## BN (F-43m), In substitutional on B, neutral
HSE06 (partly with r2SCAN force constants) + T-matrix and Boltzmann transport results
remark: the same calculation in r2SCAN missed its lab check; from a small supercell, whose images affect the defect strongly
threshold defect concentration (lowering the lattice thermal conductivity at 300 K by 10%): 2.5e+18 cm⁻³
threshold defect concentration (lowering the lattice thermal conductivity at 300 K by 50%): 4.6e+19 cm⁻³

## β-Ga2O3 (C2/m), Ta substitutional on Ga, octahedral Ga site, charge +2, no free-carrier scattering, averaged over directions
PBEsol (partly with r2SCAN force constants) + T-matrix and Boltzmann transport results
remark: the same calculation in r2SCAN missed its lab check on dopants that give free carriers; the defect's scattering is probably a little low
threshold defect concentration (lowering the lattice thermal conductivity at 300 K by 10%): 2.3e+19 cm⁻³
threshold defect concentration (lowering the lattice thermal conductivity at 300 K by 50%): 4.4e+20 cm⁻³